At the r²SCAN on r²SCAN+rVV10 geometries level, intact adsorbed AlMe2Cl on dehydrated a-SiO2 (strained, exposed Si sites, 1.4 free OH nm⁻²) (adsorbed at a surface density of 0.69 × 10¹⁴ per cm²) (remark: one small patch, and a learned potential made the glass; the surface is metastable, as it has a lower form; at best metastable, as a reacted form is lower) shows a vacuum-level shift upon adsorption (vs. the adsorbate-free surface) of -0.32 eV.
At the r²SCAN on r²SCAN+rVV10 geometries level, intact adsorbed AlMe2Cl on hydroxylated monoclinic HfO2 (-111) facet with 2.3 terminal OH and 2.3 μ-OH groups per nm² (adsorbed at a surface density of 0.76 × 10¹⁴ per cm²) shows a vacuum-level shift upon adsorption (vs. the adsorbate-free surface) of 0.27 eV.
At the r²SCAN on r²SCAN+rVV10 geometries level, intact adsorbed H2O on clean a-Al2O3 slab (adsorbed at a surface density of 0.90 × 10¹⁴ per cm²) (remark: one small patch, and a learned potential made the glass; at best metastable, as a reacted form is lower) shows a vacuum-level shift upon adsorption (vs. the adsorbate-free surface) of -0.29 eV.
At the r²SCAN on r²SCAN+rVV10 geometries level, the adsorbed product of the step O-H* + O-HfCl3* → (O)2HfCl2* + HCl (earlier: HfCl4 binds at O-H and loses Cl as HCl) on Si(100)-(2×1), with one OH and one H on each dimer, and every OH on the same side of the row (coverage 0.85 per nm²) (remark: the product may have lower forms) shows a vacuum-level shift upon adsorption (vs. the adsorbate-free surface) of 0.57 eV.